First-principles data

## K3ScH6 (space group C2/m, No. 12)
PBEsol results
formation enthalpy: -0.3 eV/atom

## NaBa3RuO6 (space group R-3c, No. 167), iron substituting for ruthenium (Fe_Ru), 1 in 4
r2SCAN+rVV10 results
remark: not the ground state
total spin magnetic moment of the cell: 12 μB
highest spin moment of any atom: 2.558 μB